## gas-phase ion-pair formation e⁻ + GaMe2(GeH3) → GaMe(GeH3)⁺ + CH3⁻ + e⁻
B2GP-PLYP-D3(BJ)//ωB97X-D3(BJ) results
remark: not checked against measurements
thermodynamic threshold energy at 0 K: 9.12 eV